DFT results

[BEEF-vdW on rev-vdW-DF2 geometries] pristine TiN(100), ordered monolayer of the phosphonic acid C12H24F3O3P (R-PO(OH)2 → RPO3H* + ½ H2, R = 12,12,12-trifluorododecyl) (remark: this kind of calculation missed its lab check): surface coverage that minimizes the energy per molecule (out of 3.2, 3.74 and 4.48) = 3.20 molecules/nm²
[BEEF-vdW on rev-vdW-DF2 geometries] uncoated rutile-phase TiO2(110), ordered monolayer of the carboxylic acid C8H8O2 (R-COOH → RCOO* + H*, R = benzyl, H* on a surface anion) (remark: this kind of calculation missed its lab check; sensitive to the slab's thickness; at one density or more, not every molecule is bonded to the surface; at one density or more, protons moved, so the layer isn't quite the equation's product): surface coverage that minimizes the energy per molecule (out of 2.61, 3.49 and 5.23) = 2.61 molecules/nm²
[BEEF-vdW on rev-vdW-DF2 geometries] clean Rh(111), ordered monolayer of the phosphonic acid C11H25O4P (R-PO(OH)2 → RPO3H* + ½ H2, R = 11-hydroxyundecyl) (remark: this kind of calculation missed its lab check): surface coverage that minimizes the energy per molecule (out of 3.22, 4.02 and 4.6) = 3.22 molecules/nm²
[r²SCAN+rVV10 on rev-vdW-DF2 geometries] clean Ir(111), ordered monolayer of the phosphonic acid C11H25O3P (R-PO(OH)2 → RPO3H* + ½ H2, R = undecyl) (remark: this kind of calculation missed its lab check): surface coverage that minimizes the energy per molecule (out of 3.93, 4.49 and 5.24) = 4.49 molecules/nm²
[BEEF-vdW on rev-vdW-DF2 geometries] bare β-Ga2O3(010), ordered monolayer of the amine C12H27N (R-NH2 → RNH2*, R = dodecyl) (remark: this kind of calculation missed its lab check; at one density or more, includes a rearrangement of the surface): surface coverage that minimizes the energy per molecule (out of 1.46, 2.91 and 4.37) = 1.46 molecules/nm²
[optB88-vdW on rev-vdW-DF2 geometries] pristine AlN(10-10), ordered monolayer of the phosphonic acid C2H7O3P (R-PO(OH)2 → RPO3H* + H*, R = ethyl, H* on a surface anion) (remark: this kind of calculation missed its lab check; at one density or more, protons moved, so the layer isn't quite the equation's product; at one density or more, the molecules pull a cation off the surface, and may etch it): surface coverage that minimizes the energy per molecule (out of 2.59, 3.24 and 4.32) = 3.24 molecules/nm²
[rev-vdW-DF2] clean wz-ZnO(10-10) surface, ordered monolayer of the amine C18H39N (R-NH2 → RNH2*, R = octadecyl) (remark: this kind of calculation missed its lab check): surface coverage that minimizes the energy per molecule (out of 2.98, 3.98 and 4.47) = 2.98 molecules/nm²
[rev-vdW-DF2] clean W(110), ordered monolayer of the amine C6H7N (R-NH2 → RNH2*, R = phenyl) (remark: this kind of calculation missed its lab check; at one density or more, a ring has leant over, and binds through its carbons): surface coverage that minimizes the energy per molecule (out of 3.54, 4.04 and 4.72) = 3.54 molecules/nm²
[r²SCAN+rVV10 on rev-vdW-DF2 geometries] bare Ni(111), ordered monolayer of the carboxylic acid C5H10O2 (R-COOH → RCOO* + ½ H2, R = butyl) (remark: this kind of calculation missed its lab check): surface coverage that minimizes the energy per molecule (out of 3.85, 4.81 and 5.5) = 3.85 molecules/nm²
[BEEF-vdW on rev-vdW-DF2 geometries] bare Cu(110), ordered monolayer of the phosphonic acid C6H7O3P (R-PO(OH)2 → RPO3H* + ½ H2, R = phenyl) (remark: this kind of calculation missed its lab check; at one density or more, a proton has passed between the heads, so the equation gives their average form): surface coverage that minimizes the energy per molecule (out of 3.19, 3.72 and 4.46) = 3.72 molecules/nm²
[BEEF-vdW on rev-vdW-DF2 geometries] clean Ru(10-10), ordered monolayer of the thiol C12H26S (R-SH → RS* + ½ H2, R = dodecyl) (remark: this kind of calculation missed its lab check): grafting density σ with the lower energy per molecule (tested at 3.49 and 4.36) = 4.36 molecules/nm²
[optB88-vdW on rev-vdW-DF2 geometries] clean Pt(111), ordered monolayer of the phosphonic acid C6H6F9O3P (R-PO(OH)2 → RPO3H* + ½ H2, R = 1H,1H,2H,2H-perfluorohexyl) (remark: this kind of calculation missed its lab check): surface coverage that minimizes the energy per molecule (out of 2.5, 3 and 3.75) = 3.75 molecules/nm²
[rev-vdW-DF2] bare m-ZrO2(-111) surface, ordered monolayer of the sulfonic acid C10H5F17O3S (R-SO3H → RSO3* + H*, R = 1H,1H,2H,2H-perfluorodecyl, H* on a surface anion) (remark: this kind of calculation missed its lab check): grafting density σ with the lower energy per molecule (tested at 2.25 and 3.38) = 2.25 molecules/nm²
[BEEF-vdW on rev-vdW-DF2 geometries] clean Au(111), ordered monolayer of the sulfonic acid C4H10O3S (R-SO3H → RSO3* + ½ H2, R = butyl) (remark: this kind of calculation missed its lab check; without the herringbone reconstruction): surface coverage that minimizes the energy per molecule (out of 3.43, 3.92 and 4.58) = 4.58 molecules/nm²